{"compound": "fcc Cu(111) / one sheet of 2H-TaS2 / fcc Cu(111) junction", "system": "listed from the bottom up, matched at 12:7:12 surface cells, strained by up to 0.4%, each crystal's close-packed rows turned from the last one's by 11° then 11°, the two leads aligned, taking the sheet's zigzag rows", "method": "rev-vdW-DF2", "remark": "the same calculation in r2SCAN missed its lab check; an idealized interface", "work of adhesion (between the 2H-TaS2 and the upper Cu) [J/m²]": 1.23}
{"compound": "Ir(111) under a methylated silica monolayer that faces it with 4 hydroxyl groups per Si8O12 cell", "system": "model low-k film", "method": "RPA", "remark": "not checked against measurements; an idealized interface; sensitive to the k-points", "work of adhesion [J/m^2]": 0.188}
{"compound": "the bcc Mo(110) / 15 atomic planes of O-terminated monoclinic MoO2(010) / bcc Mo(110) junction", "system": "listed from the bottom up, matched at 12:3:12 surface cells, strained by up to 2.8%, each crystal's close-packed rows turned from the last one's by 12° then 12°", "method": "DFT (PBEsol)", "remark": "the same calculation in r2SCAN missed its lab check; an idealized interface; a layer is distorted or partly rebuilt", "work of adhesion per unit area of the upper Mo to the MoO2 [J/m^2]": 3.23}
{"compound": "all-bcc Mo(110)/Ta(110)/Mo(110) junction with 2 atomic layers of Ta", "system": "bottom-to-top order, ≤3.1% strain, close-packed directions aligned", "method": "DFT (PBEsol)", "remark": "the same calculation in r2SCAN missed its lab check; an idealized interface", "adhesion energy between the tantalum layer and the upper molybdenum [J/m^2]": 6.14}
{"compound": "Cu/TaN/Cu sandwich with fcc (111) metal and a 3-plane, Ta-terminated B1 TaN(111) interlayer", "system": "stacking sequence from the bottom, 13:9:13 surface-cell match, coherency strain at most 1.5%, relative azimuthal rotation of close-packed rows between neighbours 14° then 14°, twin relationship between the leads", "method": "r2SCAN meta-GGA", "remark": "this method missed its lab check; an idealized interface", "work of adhesion per unit area of the upper Cu to the TaN [J/m^2]": 4.01}
{"compound": "C54 TiSi2(001) / 4 atomic planes of bcc Ta(110) / C54 TiSi2(001) junction", "system": "bottom → top, 4:10:4 in-plane cells, strain ε_max = 1.2%, twist between close-packed rows θ_12 = 4° and θ_23 = 4°, a < b < c", "method": "RPBE", "remark": "the same calculation in r2SCAN missed its lab check; an idealized interface", "interfacial work of adhesion between Ta and the overlying TiSi2 [J/m^2]": 3.67}
{"compound": "Ta-terminated (111) interface of NaCl-structure TaN with (111)-oriented FCC Ir", "system": "sequence from the lowest layer up, 3:4 near-coincidence of surface cells, strains within 0.5%, 30° rotation between one crystal's close-packed rows and the next's", "method": "r2SCAN meta-GGA", "remark": "this method missed its lab check; an idealized interface", "work of adhesion (W_adh) between the lower TaN slab and the upper iridium slab [J/m^2]": 6.12}
{"compound": "L12 Al3Sc(111) / C11b MoSi2(110) junction", "system": "sequence from the lowest layer up, 4:7 near-coincidence of surface cells, strains within 1.8%, 10° rotation between one crystal's close-packed rows and the next's", "method": "DFT (PBEsol)", "remark": "the same calculation in r2SCAN missed its lab check; an idealized interface", "MoSi2-on-Al3Sc work of adhesion [J/m^2]": 2.65}